Calculated properties

1. the reactant complex of the gas-phase protolysis WOCl4 + H2O2 → WO(OOH)Cl3 + HCl, singlet: PBE0-D3(BJ)//ωB97X-D3(BJ) (remark: not checked against measurements) enthalpy relative to the separated reactants at 298 K -53.4 kJ/mol
2. product complex of the gas-phase ligand exchange Mo(N(CH3)2)4 + SiH2Cl2 → Mo(N(CH3)2)3Cl + SiH2ClN(CH3)2, singlet: PW6B95-D3(BJ)//ωB97X-D3(BJ) (remark: not checked against measurements) enthalpy relative to the separated reactants at 298 K -84.0 kJ/mol
3. reactant-side complex (CH₃CH₂OH + Si(OH)(OSiH₃)₃ → H₂O + Si(OSiH₃)₃(OCH₂CH₃), gas phase), singlet; second reactant: a molecular model of a lone silanol; surface modeled: silica: PBE0-D3(BJ)//ωB97X-D3(BJ) (remark: not checked against measurements) enthalpy relative to the separated reactants at 298 K -36.8 kJ/mol
4. the product complex of the gas-phase reaction Hf(N(CH3)2)3Cp + HOSiH2OSiH2OH → Hf(OSiH2OSiH2OH)(N(CH3)2)2Cp + HN(CH3)2, singlet; second reactant: a molecular model of a pair of neighbouring silanols; surface modeled: silica: PW6B95-D3(BJ)//ωB97X-D3(BJ) (remark: not checked against measurements) enthalpy relative to the separated reactants at 298 K -176.8 kJ/mol
5. reactant complex of the gas-phase ligand exchange ScCp2Cl + AlH3 → ScHCp2 + AlH2Cl, singlet: PBE0-D3(BJ)//ωB97X-D3(BJ) (remark: not checked against measurements) enthalpy relative to the separated reactants at 298 K -84.0 kJ/mol
6. reactant complex of the gas-phase abstraction Ir(EtCp)(cod) + CH3 → Ir(cyclo[CH2CH2CHCHCH2CHCHCH])(EtCp) + CH4, doublet; cod: 1,5-cyclooctadiene: r²SCAN-D4//ωB97X-D3(BJ) (remark: not checked against measurements) enthalpy relative to the separated reactants at 298 K -5.3 kJ/mol
7. product complex of the gas-phase reaction Si(CH3)3(OCH3) + Si(NH2)4 → Si(CH3)3(NHSi(NH2)3) + CH3OH, singlet; second reactant: a molecular model of an amino group; surface modeled: silicon nitride: r²SCAN-D4//ωB97X-D3(BJ) (remark: not checked against measurements) enthalpy relative to the separated reactants at 298 K 6.2 kJ/mol
8. product complex of the gas-phase protolysis Rh(MeCp)(chd) + HCl → Rh(chd)Cl + MeCpH, singlet; MeCpH: 1-methylcyclopentadiene, chd: 1,3-cyclohexadiene: PBE0-D3(BJ)//ωB97X-D3(BJ) (remark: not checked against measurements) enthalpy relative to the separated reactants at 298 K -15.3 kJ/mol
9. intermediate in the gas-phase formation of WH(O)F₃ and BH₂F from WOF₄ and BH₃ via ligand exchange, singlet, with both the old and the new bonds: PBE0-D3(BJ)//ωB97X-D3(BJ) (ωB97X-V for some structures) (remark: not checked against measurements) enthalpy relative to the separated reactants at 298 K -49.6 kJ/mol
10. post-reaction complex of the abstraction AlH(CH₃)₂ + NH₂ → AlH(CH₂)(CH₃) + NH₃ in the gas phase, doublet: ωB97M-V//ωB97X-D3(BJ) (remark: not checked against measurements) enthalpy relative to the separated reactants at 298 K -133.2 kJ/mol
11. intermediate of the gas-phase reaction Al(CH3CH(CH3)O)(CH3)2 + cyclo[OSiH2OSiH2OSiH2] → Al(OSiH2OSiH2OSiH2OCH(CH3)2)(CH3)2, singlet, with both the old and the new bonds; second reactant: a molecular model of a siloxane ring of three Si; surface modeled: silica: r²SCAN-D4//ωB97X-D3(BJ) (remark: not checked against measurements) enthalpy relative to the separated reactants at 298 K -95.8 kJ/mol
12. intermediate in the gas-phase formation of CoHCl and AlH₂Cl from CoCl₂ and AlH₃ via ligand exchange, quartet, with both the old and the new bonds: PW6B95-D3(BJ)//ωB97X-D3(BJ) (remark: not checked against measurements) enthalpy relative to the separated reactants at 298 K -150.9 kJ/mol
13. the reactant complex of the gas-phase reaction SiCl(CH3)3 + HOSiH2OSiH2OH → Si(CH3)3(OSiH2OSiH2OH) + HCl, singlet; second reactant: a molecular model of a pair of neighbouring silanols; surface modeled: silica: ωB97M-V//ωB97X-D3(BJ) (remark: not checked against measurements) enthalpy relative to the separated reactants at 298 K -27.5 kJ/mol
14. reactant complex of the gas-phase abstraction Ru(chd)(CO)3 + NH2 → Ru(cyclo[CH2CHCHCHCHCH])(CO)3 + NH3, doublet; chd: 1,3-cyclohexadiene: PBE0-D3(BJ)//ωB97X-D3(BJ) (remark: not checked against measurements) enthalpy relative to the separated reactants at 298 K -5.4 kJ/mol
15. reactant-side complex (gas-phase ligand exchange, VOCl₃ + Al(CH₃)₃ → VO(CH₃)Cl₂ + Al(CH₃)₂Cl), singlet: ωB97M-V//ωB97X-D3(BJ) (remark: not checked against measurements) enthalpy relative to the separated reactants at 298 K -34.5 kJ/mol
16. the reactant complex of the gas-phase reaction Hf(N(CH3)2)3Cp + SiH3OH → Hf(N(CH3)2)2(OSiH3)Cp + HN(CH3)2, singlet; second reactant: a molecular model of a lone silanol, in its smallest model; surface modeled: silica: r²SCAN-D4//ωB97X-D3(BJ) (remark: not checked against measurements) enthalpy relative to the separated reactants at 298 K -51.2 kJ/mol